Calculated properties

Q: What does GGA-PBEsol give for Hg8SeSTe6 (Amm2, No. 38)?
A: The mixing energy relative to Hg4STe3 and Hg4SeTe3 in the I-42m structure is 0.646 meV per atom.